First-principles data

* Zr5GeSb3 in P6_3/mcm: DFT-LDA DOS within ~0.4 eV of EF 0.491 states/eV per atom
* Pb3Sn2HgTe6 in Pm, tellurium-site arsenic (AsTe) (next to 5 Pb and 1 Sn), on 1 of 12 sublattice sites: GGA-PBEsol DOS within ~0.4 eV of EF 0.353 states/eV per atom
* Nb5Se4 in I4/m: rev-vdW-DF2 DOS within ~0.4 eV of EF 0.559 states/eV per atom
* FeCo10Ni in Pmm2: HSEsol DOS within ~0.4 eV of EF 0.329 states/eV per atom, spin polarisation near the Fermi level -37.69 %, maximum local spin moment 3.104 μ_B
* Sc6RuP2 in P31m: HSE12s DOS within ~0.4 eV of EF 0.785 states/eV per atom
* Pt3NiAl2 in C2/m: optB88-vdW DOS within ~0.4 eV of EF 0.419 states/eV per atom
* Sc4SnC2Sb in P-6m2, neutral Sb vacancy, 32-atom cell: GGA-PBEsol DOS within ~0.4 eV of EF 0.368 states/eV per atom
* Ba2AgZn3Sb4 in C222, antimony-site lead (PbSb) (site 1 of 3), on 1 of 12 sublattice sites: PBEsol+D3(BJ) DOS within ~0.4 eV of EF 0.268 states/eV per atom
* Ga6N3P2As in Pm, gallium-site zinc (ZnGa) (site 4 of 6), on 1 of 12 sublattice sites: HSE03 DOS within ~0.4 eV of EF 0.063 states/eV per atom
* In2Ga2STe3 in R3m, neutral Te vacancy (next to 6 In), 32-atom cell: HSE06 hybrid DFT DOS within ~0.4 eV of EF 0.288 states/eV per atom
* B20 TcSi, silicon-site lead (PbSi), on 1 of 16 sublattice sites: optB86b-vdW DOS within ~0.4 eV of EF 0.710 states/eV per atom
* Hf4Zr3C2N5 in I4mm: HSEsol DOS within ~0.4 eV of EF 0.223 states/eV per atom
* α-bismuth, substitutional cadmium dopant (CdBi), on 1 of 32 sublattice sites: r2SCAN meta-GGA DOS within ~0.4 eV of EF 0.249 states/eV per atom
* tantalum disilicide (TaSi2) in P3_112, tantalum-site cobalt (CoTa), on 1 of 9 sublattice sites: r2SCAN+rVV10 DOS within ~0.4 eV of EF 0.300 states/eV per atom
* RuNi4Al5 in P4/mmm, aluminum-site lead (PbAl) (site 3 of 3), on 1 of 20 sublattice sites: GGA-PBEsol DOS within ~0.4 eV of EF 0.454 states/eV per atom
* Zr2BTe in P63/mmc, neutral Te vacancy, 32-atom cell: r2SCAN meta-GGA DOS within ~0.4 eV of EF 0.484 states/eV per atom
* Nb4VRu in P4/mmm, ruthenium-site palladium (Pd_Ru), on 1 of 4 sublattice sites: HSE06 hybrid DFT DOS within ~0.4 eV of EF 0.739 states/eV per atom
* La3Rh2 in R-3: mBEEF DOS within ~0.4 eV of EF 0.801 states/eV per atom
* Zr5Co2Ga in I4/mcm, Cd substituting for Ga, 1 in 4: GGA-PBEsol DOS within ~0.4 eV of EF 1.211 states/eV per atom
* BaPd3Ga4 in P4/mmm, neutral barium interstitial (Ba_i), 32-atom host supercell: optB88-vdW DOS within ~0.4 eV of EF 0.448 states/eV per atom
* Ti4SnBiN2 in P-6m2, neutral nitrogen vacancy (VN), 32-atom host supercell: GGA-PBEsol DOS within ~0.4 eV of EF 0.672 states/eV per atom
* Ru3PtPd2Si3 in Pm, Pb substituting for Pt, 1 in 4: BEEF-vdW DOS within ~0.4 eV of EF 0.704 states/eV per atom
* Co4Ni3Ag in P2/m, neutral nickel on the silver site (NiAg), 32-atom host supercell: r2SCAN+rVV10 DOS within ~0.4 eV of EF 0.915 states/eV per atom, spin polarisation near the Fermi level -70.22 %, cell spin magnetic moment 39.4 μ_B, maximum local spin moment 2.042 μ_B
* rock-salt manganese mononitride in Fm-3m, nitrogen-site fluorine (FN), on 1 of 16 sublattice sites: r2SCAN meta-GGA (remark: not the ground state) DOS within ~0.4 eV of EF 0.382 states/eV per atom, spin polarisation near the Fermi level 41.09 %, cell spin magnetic moment 60.72 μ_B, maximum local spin moment 3.555 μ_B
* Zr2TiMoC4 in R3m: HSE12s DOS within ~0.4 eV of EF 0.190 states/eV per atom
* Ni2GaO4 in I4_1/amd: HSE06 hybrid DFT DOS within ~0.4 eV of EF 0.194 states/eV per atom, spin polarisation near the Fermi level 100 %, maximum local spin moment 1.474 μ_B
* YRh2PtB in P2/m: HSE06 hybrid DFT DOS within ~0.4 eV of EF 0.058 states/eV per atom
* BaTaRuAs2 in I-4m2, arsenic-site antimony (SbAs), on 1 of 10 sublattice sites: r2SCAN+SOC DOS within ~0.4 eV of EF 0.486 states/eV per atom
* Mg4AgIn5 in P4/mmm, neutral indium vacancy (VIn) (site 3 of 3), 40-atom host supercell: GGA-PBEsol DOS within ~0.4 eV of EF 0.398 states/eV per atom
* Hf2SnS5Te in P3m1, neutral sulfur vacancy (VS) (site 3 of 5), 36-atom host supercell: r2SCAN meta-GGA DOS within ~0.4 eV of EF 0.228 states/eV per atom
* TiNiSi4 in C2/m, neutral Si-on-Ni antisite, 36-atom cell: SG4 DOS within ~0.4 eV of EF 0.423 states/eV per atom
* MgIrAgIn in F-43m, silver-site platinum (PtAg), on 1 of 8 sublattice sites: r2SCAN meta-GGA DOS within ~0.4 eV of EF 0.359 states/eV per atom